Computed values

K2TlInCl4 [P2/m] | r²SCAN | r2SCAN gap without the coupling 3.42 eV